Calculated properties

initially bare Cu(111), then modified (added N: 13.7 per nm²), recoil ejection of N from the surface, kick along the outward normal to the N atom, which has 4 N-Cu bonds to the surface and is outermost, 0.66 nm² cell at 0 K, one trajectory after a recoil of 6.271 eV by r2SCAN molecular dynamics (remark: may be off, as the trajectory didn't conserve energy well) → perpendicular kinetic energy E_⊥ of N at 93.74 fs 0.31 eV